zinc-blende CdS, N interstitial defect (Nᵢ), atoms exchanged with reservoirs of the pure elements
functional: r2SCAN with HSE06 band edges
remark: a lower state may be missing; not checked against measurements
E_form (E_F at midgap): 3.23 eV
equilibrium charge state for a mid-gap Fermi level: 1 e